| Compound | Symmetry | System | Method | Remark | Result |
|---|---|---|---|---|---|
| an extra Hf atom in amorphous Ta4N5 | - | relaxed from the largest voids, mean over sites | r²SCAN | not checked against measurements; a learned potential made the glass; the glass settled further at some sites | solution energy referenced to bulk Hf -1.31 eV |
| interstitial La in a-C:H (36 at.% H) | - | q = +1, midgap Fermi level, mean over the most stable site in each supercell | r²SCAN+rVV10 on r²SCAN geometries | not checked against measurements; the glass is a bond-switching model; the glass settled further in some cells | solution energy referenced to bulk La 0.31 eV; E_sol vs. isolated La atom -3.91 eV |
| titanium disilicide (TiSi2) | Fddd | point defect Pd_i | r²SCAN | not checked against measurements | solution energy of Pd relative to bulk Pd 1.98 eV |
| copper dialuminide (CuAl2) | I4/mcm | point defect Ir_Cu | optB86b-vdW on r²SCAN geometries | not checked against measurements | solution energy of Ir relative to bulk Ir and bulk Cu -1.51 eV |